polar Pca2₁ Hf$_{0.5}$Zr$_{0.5}$O$_{2}$ containing La on 6.25% of cation sites together with compensating O-site vacancies on 1.56% of O sites, (111) film, -3% biaxial strain, Hf$_{15}$Zr$_{15}$La$_{2}$O$_{63}$ SQS cell, homogeneous polarization switching with polar and spacer layers interchanged
functional: HSE06 on r²SCAN+rVV10 geometries
remark: not checked against measurements
energy barrier for polarization reversal: 34.7 meV per formula unit